Computed values

## TiMoC [P3m1]
r2SCAN+SOC results
formation energy: -0.56 eV/atom

## SrB6 [Pm-3m]
PBEsol results
formation energy: -0.44 eV/atom
expt.: formation enthalpy = -50.4 kcal/mol (298 K)